Relaxed structures from a DFT study of these cases:
- a Ge dangling bond (backed by three Si) with added Cl near the interface of SiO2 on relaxed Si0.75Ge0.25(001)
- a Ge dangling bond (backed by three Si) near the interface of SiO2 on relaxed Si0.75Ge0.25(001)

They can include metastable forms and reference structures, such as a clean host or a free molecule. Learned potentials proposed many of the starting structures, and made any amorphous part.

A periodic cell (ClGe24H3O72Si112), relaxed in r2SCAN:
212
Lattice="10.9898 0 0 0 10.9898 0 0.0872 0.6446 30.3031" pbc="T T T"
O 10.89 0.395 0.288
Ge 6.521 1.169 0.542
Si 6.574 6.177 0.502
Ge 1.491 7.09 0.483
O 6.29 7.776 0.523
O 3.397 10.922 0.454
Si 4.619 4.695 0.616
Si 9.84 10.212 0.767
Si 0.928 1.546 0.854
Si 9.386 4.327 0.873
Si 5.459 8.686 1.629
Si 2.663 0.401 1.877
Si 5.526 2.919 1.9
Si 2.807 5.65 1.873
Si 0.077 8.519 1.897
Si 8.174 0.245 2.029
Si 10.798 3.02 2.166
Si 8.096 5.673 2.203
Si 4.129 7.197 3.125
Si 4.096 1.646 3.281
Si 1.401 4.342 3.3
Si 9.618 7.15 3.263
Si 6.87 9.747 3.264
Si 1.475 9.824 3.263
Si 6.833 4.191 3.443
Si 9.482 1.6 3.451
Ge 5.466 0.175 4.624
Ge 5.409 5.712 4.618
Si 2.809 8.468 4.64
Ge 10.984 0.167 4.657
Si 2.75 2.981 4.685
Ge 10.978 5.728 4.656
Si 8.267 8.473 4.673
Si 8.213 2.951 4.852
Ge 6.886 7.062 6.04
Ge 6.836 1.534 6.139
Ge 1.389 1.581 6.073
Si 4.08 4.343 6.085
Si 9.629 4.337 6.109
Ge 1.408 7.112 6.061
Si 4.121 9.807 6.066
Si 9.616 9.796 6.089
Si 5.499 8.454 7.427
Si 2.77 0.178 7.451
Si 8.269 0.167 7.474
Si 5.458 2.966 7.461
Si 10.994 2.958 7.457
Si 2.74 5.696 7.463
Si 8.255 5.689 7.461
Si 10.992 8.456 7.463
Si 4.105 1.584 8.814
Si 9.626 1.575 8.807
Si 1.389 4.303 8.812
Si 6.893 4.292 8.806
Si 4.123 7.085 8.788
Si 9.607 7.078 8.811
Si 1.406 9.797 8.819
Si 6.889 9.789 8.803
Si 8.28 2.94 10.177
Si 2.77 2.961 10.181
Ge 5.483 5.673 10.166
Ge 10.966 5.653 10.184
Si 2.785 8.438 10.186
Si 8.247 8.448 10.173
Ge 5.507 11.18 10.186
Ge 11.006 11.176 10.2
Ge 1.429 1.604 11.617
Ge 6.924 1.591 11.617
Si 4.122 4.297 11.58
Si 9.613 4.266 11.603
Ge 1.412 7.028 11.581
Ge 6.885 7.066 11.584
Si 4.144 9.788 11.579
Si 9.603 9.782 11.556
Si 8.248 5.644 12.941
Si 10.953 8.397 12.89
Si 5.526 3.009 12.968
Si 11.014 2.966 13.012
Si 2.764 5.608 12.991
Si 5.479 8.42 12.975
Si 2.838 11.182 12.952
Si 8.308 11.153 12.975
Si 1.364 9.781 14.142
Si 4.236 1.594 14.311
Si 9.645 1.587 14.338
Si 4.07 7.041 14.319
Si 9.639 6.967 14.272
Si 6.948 9.729 14.288
Si 1.431 4.258 14.441
Si 6.854 4.398 14.38
Si 8.275 3.007 15.648
Si 2.634 8.417 15.565
Si 8.323 8.351 15.634
Ge 0.071 11.136 15.646
Ge 5.661 11.158 15.662
Si 2.818 2.824 15.777
Ge 11.034 5.708 15.806
Ge 5.444 5.807 15.823
Ge 3.737 10.134 16.726
Si 10.108 9.312 16.82
Si 2.001 0.814 16.874
Si 7.105 1.549 17.012
Si 0.868 7.679 16.954
Si 4.191 4.228 17.135
Ge 9.743 4.127 17.194
Si 6.903 7.227 17.16
H 10.766 3.07 17.635
O 8.346 0.917 17.916
O 7.529 6.089 18.139
O 6.366 8.393 18.2
H 3.947 9.723 18.175
Si 5.479 2.601 18.294
O 3.257 5.025 18.273
O 9.712 9.7 18.378
O 1.834 0.673 18.54
O 1.096 7.579 18.603
O 4.318 1.512 18.704
Si 8.736 5.395 18.962
Si 8.867 10.895 19.064
O 0.865 5.128 19.436
Si 2.889 1.495 19.463
O 2.195 2.936 19.497
Si 2.345 4.513 19.516
O 9.745 6.576 19.468
O 6.162 3.048 19.697
Si 0.355 6.642 19.697
Si 6.517 9.025 19.686
O 7.528 10.28 19.741
O 9.831 0.659 20.143
O 5.06 9.522 20.221
O 8.097 4.692 20.288
Si 6.647 4.141 20.767
O 5.548 5.325 20.784
O 7.057 7.92 20.761
O 3.184 1.016 20.968
O 2.967 4.891 20.951
O 3.849 7.315 20.973
O 0.718 7.092 21.201
Si 4.273 8.797 21.448
Si 4.174 5.811 21.462
Si 10.344 11.271 21.639
O 9.917 9.729 21.842
O 2.963 9.602 21.906
O 0.934 11.37 21.992
O 6.722 3.41 22.193
Si 2.529 11.145 22.163
Si 6.819 7.91 22.369
O 5.372 8.614 22.65
O 9.553 1.191 22.697
Si 0.604 6.816 22.786
O 6.875 6.398 22.918
O 11.031 5.346 23.142
O 4.218 5.703 23.076
O 7.95 8.698 23.175
Si 9.515 9.021 23.23
O 10.518 7.802 23.443
O 2.019 7.02 23.526
O 3.121 0.547 23.617
Si 6.431 3.031 23.734
O 5.003 2.326 23.941
O 9.53 3.452 23.861
Si 9.094 1.934 24.044
O 7.492 1.903 24.19
Si 3.232 6.24 24.25
Si 10.047 4.878 24.336
Si 7.186 5.889 24.431
O 9.682 9.955 24.5
O 6.569 4.399 24.605
O 8.788 5.856 24.587
Si 3.975 1.362 24.735
O 2.72 4.968 25.092
O 3.984 7.278 25.224
O 9.722 1.337 25.411
O 2.932 2.358 25.467
O 6.576 6.952 25.49
O 10.832 4.762 25.736
Si 10.122 10.803 25.762
O 4.715 11.444 25.883
O 0.73 10.713 25.979
Si 3.085 3.809 26.145
Si 5.227 7.459 26.248
O 5.288 9.003 26.732
O 4.559 4.021 26.764
O 9.395 10.206 27.084
Si 4.536 10.388 27.138
O 2.941 10.147 27.22
Si 10.527 4.835 27.312
O 2.135 3.87 27.429
Si 1.503 10.806 27.401
O 5.037 6.498 27.533
O 8.993 5.262 27.603
O 1.561 1.347 27.865
O 0.503 5.989 27.939
O 10.741 3.381 28.018
Si 5.118 4.938 27.967
O 6.623 4.374 28.158
Si 1.261 2.853 28.309
Si 10.029 9.617 28.451
O 0.627 9.985 28.488
O 9.988 8.011 28.596
O 5.034 10.875 28.634
Si 7.916 5.087 28.786
Si 11.063 6.934 29.181
O 4.332 4.819 29.383
O 7.415 6.52 29.371
H 7.25 2.236 29.537
Cl 3.345 8.546 29.748
O 9.25 10.284 29.692
O 1.622 3.001 29.869
O 8.533 4.231 30.035
O 10.367 6.003 30.294
Si 4.981 11.08 30.297

A periodic cell (ClGe24H3O72Si112, charge +2), relaxed in HSE06:
212
Lattice="10.9898 0 0 0 10.9898 0 0.0872 0.6446 30.3031" pbc="T T T"
O 10.237 5.517 0.162
O 10.919 0.387 0.327
Si 6.457 6.296 0.401
Ge 1.568 7.105 0.523
O 3.618 10.892 0.497
Ge 6.716 1.262 0.553
Si 4.614 4.693 0.61
O 6.095 7.896 0.637
Si 0.934 1.575 0.831
Si 9.912 10.161 0.768
Si 9.277 4.519 0.981
Si 2.727 0.41 1.875
Si 5.573 2.948 1.906
Si 2.835 5.612 1.908
Si 0.141 8.5 1.927
Si 8.242 0.145 2.056
Si 10.755 3.061 2.174
Si 7.899 5.938 2.348
Si 6.051 7.926 2.312
Si 4.163 1.632 3.282
Si 1.428 4.294 3.322
Si 9.699 7.18 3.34
Si 1.565 9.8 3.257
Si 4.162 6.961 3.351
Si 7.014 9.734 3.44
Si 9.528 1.563 3.466
Si 6.872 4.182 3.481
Ge 0.072 0.13 4.665
Ge 5.491 0.157 4.678
Si 2.798 2.942 4.706
Ge 0.041 5.696 4.688
Si 2.869 8.447 4.687
Ge 5.444 5.556 4.822
Si 8.396 8.453 4.828
Si 8.27 2.923 4.862
Ge 1.435 1.554 6.098
Si 9.671 4.313 6.134
Ge 6.939 7.026 6.11
Ge 1.447 7.099 6.097
Si 4.162 9.78 6.117
Ge 6.881 1.525 6.17
Si 4.079 4.239 6.212
Si 9.717 9.807 6.18
Si 8.318 0.167 7.513
Si 0.045 2.938 7.477
Si 5.494 2.905 7.541
Si 2.761 5.675 7.513
Si 8.309 5.654 7.51
Si 0.066 8.436 7.53
Si 5.541 8.432 7.471
Si 2.806 11.144 7.489
Si 9.669 1.571 8.838
Si 1.413 4.281 8.845
Si 6.932 4.265 8.842
Si 4.157 7.065 8.819
Si 9.65 7.057 8.848
Si 6.934 9.774 8.826
Si 4.138 1.535 8.869
Si 1.46 9.778 8.867
Si 2.801 2.941 10.201
Si 8.32 2.926 10.205
Ge 10.997 5.631 10.217
Ge 5.52 5.657 10.188
Si 2.829 8.419 10.221
Si 8.284 8.431 10.191
Ge 5.546 11.144 10.223
Ge 0.054 11.164 10.224
Ge 1.457 1.595 11.641
Ge 6.956 1.577 11.631
Si 4.149 4.283 11.589
Si 9.637 4.258 11.627
Ge 1.443 7.014 11.6
Ge 6.914 7.062 11.601
Si 4.178 9.767 11.61
Si 9.632 9.77 11.566
Si 8.276 5.641 12.95
Si 10.976 8.385 12.894
Si 0.047 2.963 13.022
Si 5.553 3 12.965
Si 2.792 5.596 12.995
Si 5.507 8.409 12.996
Si 8.337 11.142 12.977
Si 2.865 11.169 12.962
Si 1.383 9.77 14.139
Si 4.257 1.592 14.3
Si 9.658 1.585 14.331
Si 4.085 7.035 14.319
Si 9.659 6.969 14.279
Si 6.976 9.729 14.288
Si 1.448 4.263 14.436
Si 6.875 4.396 14.369
Si 8.295 3.011 15.629
Si 2.646 8.411 15.56
Si 8.343 8.358 15.632
Ge 0.081 11.131 15.618
Ge 5.68 11.164 15.644
Si 2.835 2.826 15.744
Ge 0.064 5.713 15.802
Ge 5.466 5.8 15.8
Ge 3.752 10.141 16.695
Si 2.016 0.819 16.817
Si 10.123 9.324 16.819
Si 7.106 1.571 16.987
Si 0.878 7.689 16.955
Si 4.197 4.233 17.096
Si 6.909 7.227 17.135
Ge 9.772 4.116 17.175
H 10.789 3.051 17.608
O 8.339 0.931 17.882
O 7.561 6.087 18.081
H 3.952 9.742 18.148
O 3.266 5.051 18.213
O 6.342 8.367 18.177
Si 5.469 2.616 18.259
O 9.717 9.737 18.362
O 1.832 0.687 18.473
O 4.322 1.505 18.636
O 1.098 7.587 18.6
Si 8.751 5.394 18.921
Si 8.835 10.91 19.036
Si 2.89 1.507 19.386
O 2.218 2.953 19.407
O 0.875 5.126 19.376
O 9.753 6.568 19.442
Si 2.359 4.527 19.452
Si 6.482 9.029 19.648
O 6.1 3.093 19.671
Si 0.359 6.627 19.674
O 7.49 10.282 19.675
O 9.746 0.692 20.143
O 8.085 4.695 20.228
O 5.024 9.533 20.167
Si 6.635 4.174 20.721
O 5.553 5.368 20.805
O 7.02 7.957 20.753
O 3.164 1.03 20.889
O 2.982 4.893 20.887
O 3.815 7.34 20.933
O 0.718 7.024 21.192
Si 4.15 5.843 21.424
Si 4.228 8.828 21.394
Si 10.29 11.3 21.619
O 2.915 9.633 21.846
O 9.91 9.75 21.832
O 0.885 11.425 21.898
O 6.768 3.442 22.142
Si 2.467 11.175 22.061
Si 6.766 7.982 22.353
O 5.31 8.664 22.612
O 9.517 1.18 22.727
Si 0.537 6.783 22.77
O 6.847 6.484 22.936
O 4.137 5.763 23.041
O 7.876 8.813 23.149
O 11.012 5.308 23.18
Si 9.462 9.018 23.185
O 10.36 7.717 23.333
O 3.016 0.62 23.519
O 1.917 7.059 23.565
Si 6.398 3.068 23.656
O 4.959 2.365 23.787
O 9.581 3.403 23.993
Si 9.039 1.915 24.065
O 7.437 1.952 24.172
Si 3.174 6.299 24.222
Si 10.027 4.872 24.378
Si 7.14 5.901 24.412
O 6.479 4.428 24.544
O 9.725 9.854 24.507
Si 3.924 1.423 24.572
O 8.731 5.803 24.604
O 2.722 5.028 25.105
O 3.949 7.334 25.192
O 9.57 1.249 25.441
O 2.96 2.407 25.416
O 6.54 6.931 25.519
O 4.669 11.435 25.662
O 10.809 4.867 25.796
Si 10.07 10.75 25.75
O 0.682 10.761 25.969
Si 3.085 3.844 26.113
Si 5.187 7.486 26.211
O 5.283 9.043 26.687
O 4.542 4.053 26.79
Si 4.487 10.427 26.908
O 2.925 10.149 27.138
O 9.385 10.131 27.09
O 2.114 3.861 27.388
Si 10.523 4.835 27.362
Si 1.49 10.817 27.353
O 4.955 6.568 27.535
O 9.006 5.304 27.693
O 1.608 1.339 27.867
O 10.722 3.346 28.005
Si 5.067 5.013 27.96
O 0.519 5.893 28.114
O 6.587 4.509 28.217
Si 1.256 2.843 28.268
Si 10.065 9.59 28.439
O 4.994 11.123 28.365
O 0.651 9.993 28.466
O 10.061 7.992 28.612
Si 7.878 5.237 28.813
O 7.395 6.718 29.338
Si 0.108 6.934 29.266
O 4.295 4.856 29.389
H 7.476 2.255 29.537
O 9.305 10.248 29.705
O 1.627 2.993 29.835
Cl 3.383 8.688 29.89
Si 5.012 11.572 29.893
O 8.414 4.448 30.15

A periodic cell (ClGe24H3O72Si112), relaxed in HSE06:
212
Lattice="10.9898 0 0 0 10.9898 0 0.0872 0.6446 30.3031" pbc="T T T"
O 10.505 5.235 0.125
O 10.946 0.355 0.334
Ge 6.639 1.257 0.534
O 5.591 9.262 0.469
O 3.597 10.921 0.453
Ge 1.602 7.119 0.604
Si 4.676 4.719 0.734
Si 0.985 1.526 0.833
Si 6.553 6.263 0.759
Si 9.878 10.196 0.799
Si 9.44 4.329 0.938
Si 5.819 8.259 1.74
Si 2.777 0.408 1.815
Si 5.607 2.924 1.947
Si 2.861 5.635 1.97
Si 0.129 8.523 1.952
Si 8.204 0.208 2.055
Si 10.831 2.951 2.195
Si 8.193 5.668 2.299
Si 4.2 7.133 3.22
Si 4.173 1.619 3.285
Si 1.437 4.291 3.329
Si 9.704 7.146 3.339
Si 6.974 9.663 3.311
Si 1.566 9.845 3.253
Si 9.527 1.544 3.491
Si 6.916 4.165 3.497
Ge 5.521 0.113 4.619
Ge 0.071 0.141 4.678
Si 2.815 2.946 4.696
Ge 0.056 5.69 4.695
Ge 5.488 5.667 4.682
Si 2.867 8.465 4.657
Si 8.364 8.451 4.752
Si 8.278 2.908 4.893
Ge 6.878 1.488 6.15
Ge 1.446 1.567 6.094
Si 4.132 4.306 6.113
Si 9.681 4.314 6.139
Ge 6.949 7.044 6.084
Ge 1.468 7.099 6.077
Si 4.171 9.789 6.091
Si 9.699 9.789 6.136
Si 5.548 8.439 7.448
Si 2.821 0.163 7.468
Si 0.058 2.944 7.477
Si 5.505 2.931 7.475
Si 2.798 5.68 7.474
Si 8.309 5.665 7.489
Si 0.064 8.433 7.493
Si 8.324 11.14 7.495
Si 4.147 1.568 8.83
Si 9.671 1.569 8.82
Si 1.438 4.294 8.819
Si 6.935 4.27 8.814
Si 4.169 7.072 8.8
Si 9.654 7.065 8.828
Si 1.459 9.784 8.835
Si 6.936 9.776 8.814
Si 8.323 2.932 10.182
Si 2.81 2.952 10.184
Ge 11.011 5.641 10.189
Ge 5.526 5.66 10.169
Si 2.83 8.426 10.195
Si 8.287 8.437 10.178
Ge 0.059 11.166 10.205
Ge 5.549 11.166 10.191
Ge 1.461 1.603 11.621
Ge 6.958 1.587 11.612
Si 4.153 4.294 11.576
Si 9.647 4.267 11.601
Ge 1.444 7.027 11.583
Ge 6.917 7.064 11.587
Si 4.179 9.783 11.581
Si 9.636 9.779 11.553
Si 8.286 5.649 12.934
Si 10.977 8.395 12.884
Si 2.868 11.174 12.947
Si 0.048 2.97 13.005
Si 5.555 3.007 12.951
Si 2.792 5.606 12.98
Si 5.507 8.422 12.976
Si 8.339 11.152 12.963
Si 1.383 9.779 14.131
Si 4.26 1.597 14.288
Si 9.66 1.594 14.321
Si 6.881 4.402 14.349
Si 4.082 7.048 14.304
Si 9.659 6.982 14.272
Si 6.976 9.742 14.276
Si 1.445 4.273 14.423
Si 8.29 3.015 15.62
Si 2.643 8.418 15.556
Si 8.342 8.374 15.629
Ge 0.084 11.142 15.616
Ge 5.685 11.175 15.643
Si 2.83 2.827 15.727
Ge 0.062 5.726 15.798
Ge 5.471 5.808 15.777
Ge 3.752 10.15 16.686
Si 2.018 0.826 16.822
Si 10.12 9.343 16.826
Si 7.109 1.583 16.998
Si 0.874 7.702 16.959
Si 4.199 4.233 17.062
Si 6.896 7.248 17.121
Ge 9.755 4.132 17.164
H 10.763 3.066 17.615
O 8.341 0.969 17.919
O 7.547 6.119 18.083
H 3.941 9.75 18.14
O 3.269 5.066 18.172
O 6.315 8.385 18.164
Si 5.458 2.626 18.255
O 9.72 9.769 18.372
O 1.842 0.687 18.484
O 1.091 7.594 18.609
O 4.334 1.5 18.663
Si 8.731 5.408 18.914
Si 8.83 10.929 19.059
O 0.864 5.111 19.298
Si 2.895 1.512 19.4
O 2.235 2.963 19.377
Si 2.357 4.537 19.403
O 9.748 6.567 19.44
Si 6.451 9.051 19.635
O 6.064 3.145 19.662
Si 0.357 6.603 19.657
O 7.475 10.29 19.668
O 9.716 0.688 20.203
O 8.055 4.725 20.225
O 4.997 9.576 20.15
Si 6.605 4.21 20.725
O 6.972 7.978 20.743
O 2.96 4.928 20.837
O 5.522 5.401 20.835
O 3.137 1.071 20.921
O 3.787 7.385 20.888
O 0.739 6.915 21.188
Si 4.101 5.891 21.407
Si 4.191 8.869 21.372
Si 10.273 11.303 21.681
O 2.875 9.669 21.827
O 0.865 0.503 21.945
O 9.981 9.732 21.868
O 6.762 3.456 22.131
Si 2.447 11.213 22.102
Si 6.727 8.034 22.347
O 5.266 8.706 22.593
Si 0.435 6.654 22.749
O 9.451 1.135 22.794
O 6.832 6.546 22.935
O 4.029 5.838 23.013
O 10.924 5.166 23.14
O 10.133 7.512 23.141
O 7.833 8.921 23.093
Si 9.436 8.94 23.152
O 3.001 0.607 23.567
Si 6.345 3.096 23.643
O 1.753 6.992 23.628
O 4.982 2.257 23.722
Si 9.045 1.839 24.186
O 7.475 2.134 24.243
Si 3.093 6.318 24.245
O 9.865 3.195 24.312
Si 10.012 4.775 24.424
Si 7.032 5.884 24.396
O 6.221 4.484 24.474
O 8.592 5.53 24.533
O 9.834 9.579 24.542
Si 3.949 1.399 24.615
O 2.763 5.028 25.14
O 3.887 7.39 25.153
O 3.03 2.44 25.429
O 9.363 0.947 25.484
O 6.482 6.952 25.489
O 4.702 11.45 25.712
O 10.78 5.125 25.793
Si 10.036 10.519 25.794
O 0.638 10.674 25.989
Si 3.125 3.858 26.176
Si 5.122 7.525 26.198
O 5.217 9.069 26.674
O 4.553 4.068 26.894
Si 4.505 10.489 27.02
O 9.379 9.863 27.119
O 2.912 10.314 27.2
O 2.095 3.863 27.391
Si 10.516 5.064 27.372
Si 1.424 10.846 27.387
O 4.878 6.601 27.499
O 9.03 5.586 27.748
O 1.324 1.397 27.8
O 10.669 3.555 27.974
Si 5.103 5.085 28.019
O 0.604 6.089 28.034
O 6.657 4.68 28.166
Si 1.147 2.914 28.259
O 5.063 11.096 28.437
Si 10.054 9.53 28.545
O 0.633 9.962 28.491
Si 7.903 5.395 28.885
O 10.042 7.974 28.924
Si 0.204 6.917 29.361
O 4.399 4.955 29.472
H 7.492 2.415 29.633
O 7.356 6.785 29.551
O 9.275 10.323 29.71
O 1.549 3.006 29.814
Cl 3.345 8.598 29.783
O 8.49 4.446 30.076
Si 5.137 11.262 30.076

A periodic cell (ClGe24H3O72Si112, charge +1, net moment 1 μB), relaxed in HSE06:
212
Lattice="10.9898 0 0 0 10.9898 0 0.0872 0.6446 30.3031" pbc="T T T"
O 10.294 5.391 0.036
O 10.887 0.388 0.33
Ge 6.528 1.174 0.541
Si 6.594 6.174 0.527
Ge 1.496 7.1 0.491
O 3.419 10.928 0.478
Si 4.63 4.711 0.636
O 6.325 7.771 0.566
Si 0.931 1.545 0.847
Si 9.838 10.205 0.782
Si 9.402 4.332 0.877
Si 5.468 8.697 1.625
Si 2.672 0.409 1.881
Si 5.534 2.923 1.912
Si 2.809 5.661 1.885
Si 0.08 8.516 1.918
Si 8.172 0.254 2.041
Si 10.813 3.026 2.175
Si 8.113 5.664 2.225
Si 4.13 7.212 3.12
Si 4.098 1.66 3.284
Si 1.411 4.348 3.305
Si 9.619 7.155 3.273
Si 1.48 9.834 3.262
Si 6.872 9.759 3.27
Si 9.487 1.61 3.448
Si 6.84 4.19 3.449
Ge 5.466 0.185 4.632
Ge 5.413 5.734 4.618
Si 2.817 8.477 4.647
Ge 10.992 0.176 4.665
Si 2.757 2.992 4.697
Ge 10.982 5.732 4.667
Si 8.267 8.484 4.682
Si 8.217 2.956 4.866
Ge 6.891 7.071 6.042
Ge 6.839 1.538 6.143
Ge 1.395 1.591 6.076
Si 9.634 4.342 6.113
Si 4.09 4.356 6.08
Ge 1.414 7.12 6.058
Si 4.124 9.816 6.068
Si 9.622 9.805 6.087
Si 5.501 8.463 7.438
Si 2.777 0.187 7.461
Si 8.275 0.17 7.485
Si 5.462 2.982 7.471
Si 10.999 2.967 7.469
Si 2.75 5.707 7.471
Si 8.258 5.698 7.47
Si 10.996 8.467 7.472
Si 4.112 1.592 8.814
Si 9.632 1.582 8.807
Si 1.401 4.309 8.81
Si 6.901 4.299 8.807
Si 4.129 7.093 8.788
Si 9.614 7.086 8.81
Si 1.415 9.803 8.818
Si 6.895 9.792 8.804
Si 8.287 2.948 10.184
Si 2.778 2.97 10.189
Ge 5.491 5.684 10.177
Ge 10.975 5.663 10.191
Si 2.79 8.446 10.195
Si 8.253 8.453 10.181
Ge 5.515 11.189 10.194
Ge 11.015 11.185 10.207
Ge 1.438 1.61 11.621
Ge 6.933 1.597 11.619
Si 4.131 4.303 11.581
Si 9.623 4.274 11.601
Ge 1.424 7.034 11.585
Ge 6.893 7.074 11.591
Si 4.152 9.793 11.579
Si 9.612 9.788 11.553
Si 8.259 5.65 12.946
Si 10.959 8.406 12.894
Si 5.534 3.017 12.972
Si 11.021 2.978 13.015
Si 2.775 5.615 12.997
Si 5.484 8.43 12.983
Si 2.849 11.187 12.958
Si 8.319 11.158 12.976
Si 1.376 9.784 14.14
Si 4.246 1.6 14.308
Si 9.653 1.594 14.334
Si 4.077 7.049 14.323
Si 9.649 6.976 14.27
Si 6.962 9.736 14.283
Si 1.439 4.267 14.438
Si 6.865 4.402 14.38
Si 8.288 3.012 15.646
Si 2.637 8.425 15.567
Si 8.332 8.359 15.629
Ge 0.084 11.146 15.633
Ge 5.675 11.169 15.657
Si 2.83 2.832 15.766
Ge 0.049 5.717 15.803
Ge 5.457 5.81 15.82
Ge 3.748 10.147 16.717
Si 10.117 9.326 16.811
Si 2.017 0.828 16.861
Si 7.116 1.56 17.014
Si 0.867 7.689 16.956
Si 4.198 4.231 17.127
Ge 9.764 4.124 17.192
Si 6.919 7.228 17.156
H 10.791 3.063 17.611
O 8.349 0.932 17.921
O 7.564 6.084 18.105
O 6.377 8.382 18.194
H 3.962 9.734 18.165
Si 5.479 2.604 18.289
O 3.266 5.03 18.253
O 9.719 9.724 18.358
O 1.84 0.694 18.518
O 1.085 7.583 18.598
O 4.316 1.513 18.674
Si 8.748 5.389 18.958
Si 8.87 10.903 19.064
Si 2.896 1.505 19.449
O 0.882 5.135 19.418
O 2.215 2.949 19.479
Si 2.361 4.524 19.503
O 9.753 6.561 19.473
O 6.144 3.052 19.691
Si 0.361 6.64 19.699
Si 6.523 9.021 19.678
O 7.533 10.274 19.72
O 9.827 0.658 20.151
O 5.064 9.519 20.196
O 8.092 4.676 20.262
Si 6.649 4.131 20.764
O 5.557 5.317 20.805
O 7.059 7.927 20.758
O 3.192 1.026 20.949
O 2.982 4.907 20.932
O 3.874 7.323 20.983
O 0.724 7.084 21.201
Si 4.288 8.812 21.439
Si 4.184 5.818 21.468
Si 10.357 11.279 21.643
O 2.98 9.62 21.891
O 9.945 9.739 21.857
O 0.949 11.387 21.971
Si 2.54 11.159 22.148
O 6.748 3.39 22.181
Si 6.823 7.931 22.364
O 5.388 8.652 22.637
O 9.575 1.191 22.71
Si 0.605 6.817 22.787
O 6.863 6.424 22.922
O 11.031 5.349 23.139
O 4.202 5.706 23.078
O 7.96 8.713 23.159
Si 9.524 9.023 23.232
O 10.516 7.799 23.439
O 2.012 7.022 23.539
O 3.123 0.563 23.604
Si 6.451 3.022 23.724
O 5.037 2.295 23.928
O 9.589 3.437 23.894
Si 9.123 1.929 24.058
O 7.524 1.92 24.201
Si 10.055 4.885 24.337
Si 3.229 6.248 24.256
Si 7.178 5.889 24.42
O 9.676 9.932 24.521
O 6.557 4.401 24.578
O 8.777 5.837 24.57
Si 3.99 1.36 24.722
O 2.736 4.979 25.111
O 3.99 7.283 25.226
O 9.735 1.315 25.423
O 2.969 2.372 25.457
O 6.577 6.941 25.495
O 10.835 4.818 25.743
Si 10.124 10.783 25.772
O 4.702 11.432 25.881
O 0.73 10.675 25.992
Si 3.102 3.814 26.15
Si 5.233 7.461 26.246
O 5.292 9.003 26.737
O 4.562 4.03 26.796
O 9.396 10.202 27.102
Si 4.537 10.384 27.136
Si 10.531 4.846 27.313
O 2.945 10.139 27.251
O 2.137 3.856 27.424
Si 1.502 10.791 27.406
O 5.047 6.509 27.541
O 9.002 5.275 27.623
O 1.545 1.336 27.854
O 10.738 3.38 27.994
Si 5.127 4.956 27.982
O 0.51 5.976 27.976
O 6.627 4.385 28.186
Si 1.251 2.842 28.287
Si 10.034 9.614 28.461
O 0.629 9.983 28.506
O 9.997 8.011 28.609
O 5.038 10.873 28.637
Si 7.925 5.094 28.799
Si 11.065 6.937 29.193
O 4.348 4.853 29.406
O 7.426 6.519 29.401
H 7.268 2.259 29.546
O 9.26 10.273 29.713
Cl 3.362 8.565 29.811
O 1.599 2.986 29.853
O 8.554 4.24 30.045
Si 4.989 11.082 30.289
